With SOGGA, we obtain for copper germanium telluride (No. 157) a volume of 26.0 Å³/atom.
With HSE, we obtain for LiTiTe2 (P-3m1) (on the lattice of LiScTe2) (remark: without LO-TO splitting) a highest Γ-point phonon frequency of 269 cm⁻¹.